First-principles data

formula	symmetry	case	theory	result
LuLiSTe	P3m1	-	DFT-r2SCAN	formation energy -1.75 eV per atom
Zn₃BeTe₄	P4̄m2	Se atom occupying a Te lattice site (next to 2 Be and 2 Zn), substituted fraction x = 1/16	DFT-PBEsol	calculated widest gap near the Fermi level 1.568 eV; calculated gap between filled and empty levels 1.568 eV